First-principles data

Formula	Case	Theory	Remark	Bond length Cu-H [Å]	Shortest bond length Cu-Cu [Å]	Longest bond length Cu-Cu [Å]
clean Cu(111) surface	surface Cu atom (bonded to H and 9 Cu; level with the adsorbate-free surface's top heavy atom; one of 4 alike) beside reacted GeH2 (split into Ge (on Cu) and 2 × H (on Cu)), adsorption density 1.14 nm⁻²	r2SCAN+rVV10	other products may be lower	1.72	2.51	2.55